Computed values

compound, symmetry, method, result
OsTiLaO6, C2/m, "PET-OMat, quasi-harmonic to first order, on a structure that the potential relaxed and DFT didn't", "MLIP-predicted CLTE at T = 300 K, averaged over the three axes 7.2 ppm/°C; mean linear thermal expansion coefficient from 300 to 1000 K predicted by a machine-learning potential 8.3 ppm/°C; average Grüneisen parameter at 300 K from a machine-learning potential 1.33; constant-volume temperature derivative of pressure at 300 K from a machine-learned force field 3.30 MPa/K"
Al3BC, P6_3/mmc, r2SCAN, bulk modulus B 142 GPa